Computed values

Task: estimate the LDA on r²SCAN+rVV10 geometries result for a (110) slab in vacuum with 5 cation layers cleaved from bulk α-PbO$_2$-type TiO$_2$ (space group Pbcn) (indices based on a 4.5 × 5.5 × 4.9 Å unit cell, bare surfaces) (remark: not checked against measurements; these methods wrongly put other TiO2 phases below rutile).
Answer: energy relative to the bulk rutile (P42/mnm) phase 231.9 meV per cation and energy of the crystal that it was cut from relative to the bulk rutile (P42/mnm) phase -28.2 meV per cation